Calculated properties

Compound	Symmetry	Case	Method	Remark	Result
hydroxylated α-Al2O3(0001), with 15.3 bridging OH per nm²	-	Al atom (in AlHO; bonded to O, and to 3 O of the surface) of the adsorbed product of the step (O)2AlMe* + H2O → (O)2Al(OH)* + CH4 (earlier: AlMe3 monomer binds at O-H and loses Me as CH4, then the grafted group loses Me as CH4 to another O-H), coverage 0.73 per nm²	r²SCAN on r²SCAN+rVV10 geometries	the product may have lower forms	ground-state Bader charge of Al 2.47 e; Bader charge of Al with the core hole (hole charge included) 2.95 e; ΔN_Bader of the adsorbate (core-hole state minus ground state, overestimates charge transfer) 0.38
Ir(111) with a quarter monolayer of O adsorbed at fcc hollows in a (2×2) pattern	-	Al atom (bonded to 3 Cl, and to O of the surface) of intact adsorbed AlCl3, surface coverage 0.98 nm⁻²	r²SCAN on r²SCAN+rVV10 geometries	-	ground-state Bader charge of Al 2.40 e; Bader charge of Al with the core hole (hole charge included) 2.60 e; ΔN_Bader of the adsorbate (core-hole state minus ground state, overestimates charge transfer) 0.42
bare AlN(10-10) surface	-	surface Al atom (bonded to 3 N, and to O of the adsorbate; level with the adsorbate-free surface's top heavy atom) beside intact adsorbed MoO2Cl2, surface coverage 1.08 nm⁻²	r²SCAN on r²SCAN+rVV10 geometries	partly dissociated, with a bond stretched by over 18%; at best metastable, as a reacted form is lower	ground-state Bader charge of Al 2.41 e; Bader charge of Al with the core hole (hole charge included) 2.74 e
baddeleyite (zirconium(IV) oxide)	-	vacancy–aluminum defect pair (V_O–Al_Zr), charge -1, on the O site with 4 Zr at 2.15 to 2.27 Å, atom: Al with 5 O at 1.85 to 2.01 Å, part of the defect	DFT-r2SCAN	the vacancy's electrons may be shared out unevenly	ground-state Bader charge of Al 2.49 e
bare RuAl(110) surface	-	surface Al atom (bonded to 6 Ru and 3 Al, and to Cl of the adsorbate; level with the adsorbate-free surface's top heavy atom; one of 2 alike) beside reacted Cl2 (split into 2 × Cl (on Al and Ru)), surface coverage 1.00 nm⁻²	r²SCAN on r²SCAN+rVV10 geometries	other products may be lower	ground-state Bader charge of Al 1.90 e; Bader charge of Al with the core hole (hole charge included) 0.60 e
TaN (tantalum(III) nitride)	P-6m2	aluminum diffusing by the vacancy mechanism, replacing nitrogen, with a nitrogen-site vacancy as its partner	DFT-r2SCAN	-	Bader charge on Al in the most stable configuration 1.55 e; μ(Al) in the lowest-energy state 0.0 Bohr magnetons; ΔV_rel (ground state) 13.6 Å3; d_min(Al-Ta) in the lowest-energy configuration 2.34 Å; d_min(Al-N) in the lowest-energy configuration 2.94 Å
an extra Al atom in amorphous HfO2	-	charge +1, mean over cells	DFT-r2SCAN	a learned potential made the glass; charge or spin leaves the guest in some cells	Bader charge of Al at the highest-energy point of the migration path 2.56 e; M_tot (migration transition state) 0 Bohr magnetons; nearest-neighbour distance of Al at the migration saddle point 1.71 Å; strain energy of the glass at the transition state of migration 9.44 eV
OH-terminated amorphous InGaZnO₄ (6.9 OH nm⁻²)	-	Al atom (bonded to 3 C, and to O of the surface) of intact adsorbed AlMe3, surface coverage 0.86 nm⁻²	r²SCAN on r²SCAN+rVV10 geometries	one small patch, and a learned potential made the glass; the surface is metastable, as it has a lower form; at best metastable, as a reacted form is lower	ground-state Bader charge of Al 2.32 e; Bader charge of Al with the core hole (hole charge included) 2.44 e; ΔN_Bader of the adsorbate (core-hole state minus ground state, overestimates charge transfer) 0.15
one Al atom on free-standing pristine monolayer 1T-HfS2	-	where it lands	r²SCAN+rVV10	-	atoms-in-molecules (AIM) charge on Al 1.06 e; r_min(Al–S) 2.56 Å
added Al atom in a-Si₄O₅N₂	-	charge: 0, configurational average over supercells	DFT-r2SCAN	a learned potential made the glass; charge or spin leaves the guest in some cells	Bader charge of Al at the highest-energy point of the migration path 1.48 e; M_tot (migration transition state) 1 Bohr magnetons; nearest-neighbour distance of Al at the migration saddle point 2.01 Å; strain energy of the glass at the transition state of migration 6.01 eV
Mo₂C (molybdenum hemicarbide)	Pbcn	aluminum diffusing by the vacancy mechanism, on the Mo site, paired with a V_Mo, axes a < c < b	DFT-r2SCAN	-	Bader charge on Al in the most stable configuration 2.08 e; μ(Al) in the lowest-energy state 0.0 Bohr magnetons; ΔV_rel (ground state) -5.5 Å3; d_min(Al-C) in the lowest-energy configuration 2.05 Å
TiN(111) with a complete O monolayer at the would-be N positions and 1/3 ML of H bound to O	-	Al atom (bonded to 3 Cl, and to O of the surface) of intact adsorbed AlCl3, surface coverage 1.08 nm⁻²	r²SCAN on r²SCAN+rVV10 geometries	an idealized termination	ground-state Bader charge of Al 2.41 e; Bader charge of Al with the core hole (hole charge included) 2.58 e; ΔN_Bader of the adsorbate (core-hole state minus ground state, overestimates charge transfer) 0.43
rhombohedral lanthanum aluminium oxide	-	oxygen-site vacancy, net charge 0 e	DFT-r2SCAN	the vacancy's electrons may be shared out unevenly	avg. Bader charge (2 Al sites, 1.9 Å from defect center) 2.04 e; Bader charge of one La atom 2.5 Å from the defect center 2.00 e; avg. Bader charge (8 O sites, 2.7 Å from defect center) -1.58 e; avg. Bader charge (2 La sites, 2.7 Å from defect center) 2.04 e; Bader charge of one La atom 2.8 Å from the defect center 2.08 e; avg. Bader charge (2 O sites, 3.6 Å from defect center) -1.55 e
Rh (elemental rhodium)	Fm-3m	aluminum on the rhodium sublattice at the γ_us configuration for (111) slip by 1/6[11-2]	DFT-r2SCAN	-	Bader charge of Al at the site nearest the fault plane 2.08 e; nearest-neighbor distance of Al on the site nearest the fault plane 2.617 Å; Q_Bader(Al), far from the fault 2.12 e; shortest interatomic distance to Al at a site far from the fault 2.673 Å; relaxation volume far from the fault -0.2 Å3
one Al atom on free-standing monolayer 1T-ZrS2 with one S vacancy in the upper face	-	where it lands from below	r²SCAN+rVV10	-	atoms-in-molecules (AIM) charge on Al 1.03 e; Hirshfeld spin population of Al, N↑ − N↓ 0.01 Bohr magnetons; M_tot 3 Bohr magnetons; r_min(Al–S) 2.58 Å
single Al atom on freestanding graphene with a divacancy whose 4 edge carbons each bind a single H	-	where the atom settles on the sheet	r²SCAN+rVV10	-	atoms-in-molecules (AIM) charge on Al 0.79 e; Hirshfeld spin population of Al, N↑ − N↓ 0.14 Bohr magnetons; M_tot 1 Bohr magnetons; r_min(Al–C) 2.32 Å
HfN (hafnium(III) nitride)	Fm-3m	aluminum diffusing by the vacancy mechanism, replacing nitrogen, with a nitrogen-site vacancy as its partner	DFT-r2SCAN	-	Q_B(Al, TS) from Bader charge analysis 0.10 e; magnetic moment of Al at the transition state 0.0 Bohr magnetons; transition-state relaxation volume 17.7 Å3; nearest aluminum-hafnium distance at the transition state 2.24 Å
SiC (carborundum)	F-43m	Al_Si at the (111) CTB, twinned by rotation, not reflection, net charge -1	DFT-r2SCAN	-	Bader charge of Al at the site nearest the fault plane 2.40 e; nearest-neighbor distance of Al on the site nearest the fault plane 1.975 Å; Q_Bader(Al), far from the fault 2.40 e; shortest interatomic distance to Al at a site far from the fault 1.973 Å
F–Si(100)(2×1) with one Si–F bond per dimer atom	-	Al atom (in AlCl2; bonded to 2 Cl, and to 2 F of the surface) of reacted AlCl3 (split into AlCl2F (with F from the slab, on F) and Cl (on Si)), surface coverage 0.85 nm⁻²	r²SCAN on r²SCAN+rVV10 geometries	other products may be lower	ground-state Bader charge of Al 2.44 e; Bader charge of Al with the core hole (hole charge included) 2.72 e; ΔN_Bader of the adsorbate (core-hole state minus ground state, overestimates charge transfer) 0.25
beta-Ga2O3	C2/m	Al on Ga's site next to F on O's site, charge +1, on the Ga site with 6 O at 1.94 to 2.07 Å and the O site with 3 Ga at 1.84 to 1.94 Å, atom: Al with 5 O at 1.85 to 1.98 Å and 1 F at 2.02 Å, part of the defect	DFT-r2SCAN	-	ground-state Bader charge of Al 2.53 e
Ti2CN	I41/amd	Al migration by the vacancy mechanism, an ordered alloy, on Ti's site, paired with a vacancy of Ti	DFT-r2SCAN	-	Bader charge on Al in the most stable configuration 2.51 e; μ(Al) in the lowest-energy state 0.0 Bohr magnetons; ΔV_rel (ground state) -3.2 Å3; d_min(Al-N) in the lowest-energy configuration 1.99 Å; d_min(Al-C) in the lowest-energy configuration 2.13 Å
bare monoclinic HfO2(001)	-	Al atom (in C2H6Al; bonded to 2 C, and to 2 O of the surface) of reacted AlMe3 (split into C2H6Al (on Hf and O) and CH3 (on Hf)), coverage 0.95 per nm²	r²SCAN on r²SCAN+rVV10 geometries	the surface is metastable, as it has a lower form; other products may be lower	ground-state Bader charge of Al 2.38 e; Bader charge of Al with the core hole (hole charge included) 2.59 e; ΔN_Bader of the adsorbate (core-hole state minus ground state, overestimates charge transfer) 0.32
added Al atom in a-Ta₅₀N₃₂O₁₈	-	largest interstitial voids as initial sites, relaxed, arithmetic mean over sites	DFT-r2SCAN	a learned potential made the glass	Bader charge of Al at the saddle point of the lowest-barrier hop 2.21 e; Bader atomic volume of Al at the saddle point of the lowest-barrier jump 6.0 Å3; magnetic moment of Al at the saddle point of the lowest-barrier hop 0.0 Bohr magnetons; nearest-neighbor distance of Al at the saddle point of the lowest-barrier hop 1.77 Å
added Al atom in a-WO₃	-	charge state q = +3, lowest-energy site per supercell, averaged over supercells	DFT-r2SCAN	a learned potential made the glass	atoms-in-molecules (AIM) charge on Al 2.61 e; M_tot 0 Bohr magnetons
an extra Al atom in amorphous Pd80Si20	-	relaxed from the largest voids, mean over sites	DFT-r2SCAN	a learned potential made the glass	Bader charge of Al at its equilibrium site 2.02 e; Bader atomic volume of Al in the relaxed resting position 5.5 Å3; local magnetic moment of Al in the relaxed position 0.0 Bohr magnetons; nearest-neighbour distance from Al at its equilibrium position 2.41 Å
bare NiAl(110) surface	-	surface Al atom (bonded to 6 Ni and 4 Al; level with the surface's top heavy atom; one of 8 alike)	r²SCAN on r²SCAN+rVV10 geometries	-	ground-state Bader charge of Al 1.45 e; Bader charge of Al with the core hole (hole charge included) -0.10 e
adsorbate-free CoSi₂(111) cut to expose an intact Si-Co-Si sandwich layer	-	Al atom (bonded to 3 C, and to Si and Co of the surface) of intact adsorbed AlMe3, surface coverage 0.91 nm⁻²	r²SCAN on r²SCAN+rVV10 geometries	at best metastable, as a reacted form is lower	ground-state Bader charge of Al 2.21 e; Bader charge of Al with the core hole (hole charge included) 1.74 e; ΔN_Bader of the adsorbate (core-hole state minus ground state, overestimates charge transfer) 1.05
amorphous Al2O3 between W(110) electrodes	-	Al atom (bonded to 3 O at 1.80 to 1.91 Å, 1 W at 2.65 Å and 1 Al at 2.81 Å; 2.4 Å into the amorphous Al2O3 from the electrode's outer plane) in a stack	DFT-r2SCAN	one small model of the interface; the stack has a lower, rebuilt form	ground-state Bader charge of Al 2.23 e; screening charge (electrons gained) on the core-hole atom in bands within roughly 1 eV of E_F 0.03
Al adatom on free-standing O-doped 1H-TaS₂ monolayer (one upper-face S replaced by O)	-	relaxed adsorption geometry, approach from above	rev-vdW-DF2	-	atoms-in-molecules (AIM) charge on Al 0.99 e; Hirshfeld spin population of Al, N↑ − N↓ 0.00 Bohr magnetons; M_tot 0 Bohr magnetons; r_min(Al–O) 1.92 Å; r_min(Al–Ta) 3.21 Å
extra Al atom in organosilicate glass (SiCOH) with CH₂ as a quarter of its bridges	-	charge state q = +2, lowest-energy site per supercell, averaged over supercells	DFT-r2SCAN	the glass is a bond-switching model	atoms-in-molecules (AIM) charge on Al 1.85 e; M_tot 1 Bohr magnetons
α-SiO₂(0001) (quartz) with 9.7 geminal Si–OH groups per nm²	-	Al atom (bonded to 3 Cl, and to O of the surface) of intact adsorbed AlCl3, surface coverage 0.70 nm⁻²	r²SCAN on r²SCAN+rVV10 geometries	-	ground-state Bader charge of Al 2.41 e; Bader charge of Al with the core hole (hole charge included) 2.65 e; ΔN_Bader of the adsorbate (core-hole state minus ground state, overestimates charge transfer) 0.13
bare Al(111)	-	surface Al atom (bonded to 6 Al, and to Cl and Mo of the adsorbate; 0.4 Å above the adsorbate-free surface's top heavy atom) beside intact adsorbed MoO2Cl2, coverage 0.91 per nm²	r²SCAN on r²SCAN+rVV10 geometries	partly dissociated, with a bond stretched by over 18%; at best metastable, as a reacted form is lower	ground-state Bader charge of Al 0.65 e; Bader charge of Al with the core hole (hole charge included) -0.48 e